Within one-shot HSE06 on r2SCAN+rVV10 orbitals and geometries, a free-standing (110) slab of polar orthorhombic (Pca21) ZrO2 with 8 cation layers (bare slab, in-plane cell relaxed, areas taken before relaxation, polar axis [001]) (remark: this method missed its lab check; the k-mesh can miss a band edge) is found to have a depth of the bulk valence band maximum below the average of the two surface vacuum levels of 6.92 eV. a freestanding (110)-oriented monoclinic Hf0.5Zr0.5O2 (P21/c) thin film with a thickness of 8 cation layers (Hf and Zr planes interleaved one by one, +3% applied biaxial strain, both faces bare) was studied in r2SCAN+rVV10 (remark: not checked against measurements; the k-mesh can miss a band edge), where its ionization energy averaged over both surfaces equals 6.12 eV, its depth of the conduction band minimum below the vacuum level, averaged over both faces equals 1.94 eV and its theoretical bandgap energy (counting any surface states) equals 4.19 eV. a free-standing (101) film of 8 cation layers cut from monoclinic (P21/c) HfO2 (with 2 H2O taken up on each face per 41 Å² cell) was studied in r2SCAN+rVV10 (remark: not checked against measurements; sensitive to the arrangement of H; the k-mesh can miss a band edge), where its ionization energy averaged over both surfaces equals 7.12 eV, its depth of the conduction band minimum below the vacuum level, averaged over both faces equals 2.25 eV and its theoretical bandgap energy (counting any surface states) equals 4.86 eV.